We ran MACE-MPA-0 (machine-learned potential) on Hf₄Ru₂BN (P-3m1) and found that its lowest optical-branch frequency at the BZ center (negative for an imaginary mode) is 35.50 cm^-1.

When RuO2 (P42/mnm) is calculated with r²SCAN, the lowest optical-branch frequency at the BZ center (negative for an imaginary mode) is 181.0 cm^-1.

When ScSnSe₂I (I-4m2) (+1% axial strain in the [001] direction) is calculated with GGA-PBE, the lowest optical-branch frequency at the BZ center (negative for an imaginary mode) is 23.33 cm^-1.

When In2GaAs3 (Imm2) is calculated with revPBE, the lowest optical-branch frequency at the BZ center (negative for an imaginary mode) is 53.22 cm^-1.

When Zn₂SSe (P3m1) (P = 2 GPa) is calculated with r2SCAN+D3(BJ), the lowest optical-branch frequency at the BZ center (negative for an imaginary mode) is 45.28 cm^-1.

When anatase (titania) is calculated with LDA, the lowest optical-branch frequency at the BZ center (negative for an imaginary mode) is 150.6 cm^-1.

We ran MACE-MPA-0 (machine-learned potential) on cubic perovskite SrNbO3 (Pm-3m) and found that its lowest optical-branch frequency at the BZ center (negative for an imaginary mode) is 58.82 cm^-1.

We ran r²SCAN on TaN (P63/mmc) (-3% biaxial strain in the (0001) plane) and found that its lowest optical-branch frequency at the BZ center (negative for an imaginary mode) is 151.6 cm^-1.

We ran SevenNet-0 (machine-learned potential) on CuSrLaTeO₆ (F-43m) and found that its lowest optical-branch frequency at the BZ center (negative for an imaginary mode) is -214.3 cm^-1.

We ran GGA-PBEsol on rutile-type BeF2 (P42/mnm) (remark: doubtful) and found that its lowest optical-branch frequency at the BZ center (negative for an imaginary mode) is -66.31 cm^-1.

When a sheet of PtSe2 (-1.5% biaxial strain in its plane) is calculated with PET-MAD-S 1.6 (machine-learned potential), the lowest optical-branch frequency at the BZ center (negative for an imaginary mode) is 161.1 cm^-1.

We ran PET-MAD-S 1.6+D3(BJ) (machine-learned potential) on WSSe (P-6m2) (biaxial ε∥ = -1.6%, (0001) plane) and found that its lowest optical-branch frequency at the BZ center (negative for an imaginary mode) is 14.68 cm^-1.